- CSe2 (P42/mnm), at 2 GPa, started as P42/mnm: DFT (LDA) volume 23.5 A^3/atom
- AgZnInSe3 (Cm, #8): DFT-PBEsol bulk elastic modulus 57 GPa
- Nb3Ag (Pm-3n, #223): PET-OMat-S (machine-learned potential) (remark: without LO-TO splitting) maximum zone-center phonon frequency (no LO-TO splitting) 244 cm^-1
- α-MnSO4: mBJ net magnetic moment μ 0.83 μB per atom
- CdZnGeSe4 (I-4, #82), -4.5% biaxial strain in the (001) plane: DFT (LDA) (remark: doubtful) mh* (harmonic average over directions) 0.499 m_0
- BaTeBr6 (C2/m, #12): AM05 calculated Eg^dir 1.260 eV
- V2Ni12Si7 (P-3, #147): HSEsol net magnetic moment μ 0.28 μB per atom
- PbLaPSe (R3m, #160): DFT-PBEsol (remark: doubtful) static dielectric constant ε0 26.5
- Y3Ir2AgIn3 (P-62m, #189): EV93 DOS near EF (about ±0.2 eV) 0.638 states/eV per atom
- Na2LaYSe4 (P2/m): WC (remark: doubtful: it includes the strain energy of another functional's geometry) formation enthalpy -1.79 eV atom⁻¹
- Pd6PtGe4 (P3m1): optB86b-vdW DOS near EF (about ±0.4 eV) 0.349 states/eV per atom
- NdIrP (I41md, #109): DFT-PBEsol formation enthalpy -1.17 eV atom⁻¹
- Ca2Al2O5 (Immm, #71): DFT (LDA) (remark: doubtful: it includes the strain energy of another functional's geometry) formation enthalpy -3.02 eV atom⁻¹ [expt.: Ca2Al2O5 (phase not stated): formation enthalpy = -704 kcal/mol (298 K)]
- TiPtNi2Si4 (Pm, #6), -3% uniaxial strain along [001]: DFT (r2SCAN) lattice parameter a 5.458 Å, lattice parameter b 3.468 Å, c-axis lattice parameter 5.767 Å, density 7.192 g/cc, mean nearest-neighbour distance 2.336 Å, min. Si–1NN distance 2.260 Å
- TaRu3 (I4/mmm): DFT-PBEsol elastic constant C13 230.4 GPa, elastic constant C33 446.2 GPa, elastic constant C44 187.3 GPa, Poisson's ratio (Hill) 0.295, polycrystalline longitudinal sound velocity 5.954 km s⁻¹, polycrystalline transverse sound velocity 3.209 km s⁻¹
- Ga4AlAs3Sb2 (Imm2, #44), +0.75% biaxial strain in the (100) plane: hybrid DFT (HSE06) lattice parameter a 4.135 Å, lattice parameter b 4.184 Å, c-axis lattice parameter 29.43 Å, density 5.049 g/cc, mean nearest-neighbour distance 2.533 Å, min. Sb–1NN distance 2.617 Å
- Nb3Hf2Ta3C8 (P2/m, #10): MACE-MPA-0 (machine-learned potential) volume 11.6 A^3/atom
- Fe3Pt2Pd5 (P4/mmm, #123): MN15-L spin polarization near the Fermi level -54.42 %, max. atomic spin moment ms 3.433 Bohr magnetons
- Mg2Hg2SSe3 (R3m): DFT-PBEsol volume 26.6 A^3/atom
- Be2STe (I-42d): DFT (r2SCAN) elastic Debye temperature θD 458.0 K
- Rb2KAu3Bi2 (R-3m, #166): DFT-PBEsol formation enthalpy -0.31 eV atom⁻¹
- NaLaTl2I6 (R3, #146): hybrid DFT (HSE06) volume 46.6 A^3/atom
- ZrSi3C2Ge2 (P-4m2): hybrid DFT (HSE06) DOS near EF (about ±0.2 eV) 0.231 states/eV per atom
- PdS2Br6 (P-1, #2): r²SCAN+rVV10 lattice parameter b 7.225 Å, c-axis lattice parameter 8.624 Å, density 4.240 g/cc, mean nearest-neighbour distance 2.278 Å, min. S–1NN distance 2.201 Å, maximum first-shell S–neighbour separation r_max 2.302 Å